CCSD(T)//ωB97X-D3(BJ) predicts that the gas-phase dissociative electron attachment e⁻ + TMDSO → CH3SiHOSiH(CH3)2 + CH3⁻ (parent molecule: 1,1,3,3-tetramethyldisiloxane) (remark: not checked against measurements) has a thermodynamic threshold energy at 0 K of 3.91 eV. ωB97M-V//ωB97X-D3(BJ) gives the gas-phase EI fragmentation BCl3(AsH3) + e⁻ → [BCl2(AsH3)]⁺ + Cl + 2e⁻ (remark: not checked against measurements) a thermodynamic threshold energy at 0 K of 10.58 eV. CCSD(T)//ωB97X-D3(BJ) gives the gas-phase dissociative ionization e⁻ + SnH(OH)3 → Sn(OH)3⁺ + H + 2 e⁻ (remark: not checked against measurements) a thermodynamic threshold energy at 0 K of 11.12 eV. PBE0-D3(BJ)//ωB97X-D3(BJ) gives the gas-phase dissociative electron attachment e⁻ + InCl3(OMe2) → InCl2(OMe2)⁻ + Cl (remark: not checked against measurements) a thermodynamic threshold energy at 0 K of 1.11 eV.